| Compound | Symmetry | Case | Functional | Remark | Result |
|---|---|---|---|---|---|
| Mn2FePtPd2 | P4mm, tetragonal | - | r2SCAN | not the ground state | D(E) averaged from about 0.2 eV below to about 0.2 eV above E_F 0.498 states/eV per atom; near-E_F spin polarization -53.58 %; highest spin magnetic moment among all atomic sites 4.123 Bohr magnetons |
| Mn4Se3S | P-43m, cubic | on the lattice of Mg4Se3S | PBEsol | - | D(E) averaged from about 0.2 eV below to about 0.2 eV above E_F 0.368 states/eV per atom; near-E_F spin polarization -61.88 %; G_VRH 14.36 GPa; Hill Young's modulus E_H 38.37 GPa; C11 51.01 GPa; C12 32.97 GPa |